crystal  space group  case  method  remark  work function Φ [eV]
LaAu₂In  P6₃/mmc  (112̄0) slab, film 12.0 angstroms in thickness  BEEF-vdW  -  3.89
ScNiP  Pnma  (001) slab, film 14.0 angstroms in thickness  HSE06  -  2.71
LiO₃  Imm2  (010) slab, film 9.9 angstroms in thickness  HISS  -  7.14
Zr2TiN2  C2/m  (010) surface, 6.9 Å film  WC  -  2.84
Sr₂RhGa  R3m  (112̄0) slab, film 6.4 angstroms in thickness  r2SCAN  -  2.90
PdCu₃  I4/mmm  (100) slab, film 9.2 angstroms in thickness  BLYP  -  4.34
Ti₂TaW₂Mo₄  C2/m  (100) slab, film 12.7 angstroms in thickness  GAM  -  4.05
Fe₄CoAl  -  (110) slab, t ≈ 8 Å, outermost Al atoms replaced with Ga  AM05  -  4.58
SrPtAl₂Si  I4mm  (100) slab, film 10.5 angstroms in thickness  SCAN+rVV10  -  3.99
Cu₂In  Cmcm  (001) slab, film 10.7 angstroms in thickness  HSE06  doubtful  4.48
YPd₂Ga  Pnma  (110) slab, film 7.6 angstroms in thickness  r2SCAN+SOC  -  3.94
Nb₃WSe₈  Cm  2D sheet, thickness of 2 layers  vdW-DF2  -  5.84
Ag₈P  I4/mmm  (100) slab, film 8.6 angstroms in thickness  HSE06  doubtful  4.38
Ca₄Zn₃In  I4/mmm  (100) slab, film 5.2 angstroms in thickness  N12  -  2.73
K₂NaCdF₆  I4/m  (100) slab, film 9.0 angstroms in thickness  PBEsol  -  7.67
Sr2MgZn  -  (110) film, about 14 Å thick (on the ordered crystal's own axes)  HSE06  -  2.71